[HSE06 on r2SCAN geometries] amorphous In-Ga oxide (In:Ga = 2:1), In atom (bonded to 6 O; 2.30 Å from the defect) at an O vacancy (charge +2; the missing O was bonded to 4 In; nearest metals In at 2.3 Å, In at 2.4 Å, In at 2.5 Å, In at 2.8 Å and In at 3.0 Å) (remark: such values missed their lab check, which had only other elements; a learned potential made the glass): quadrupole coupling C_Q of ¹¹⁵In = 259 MHz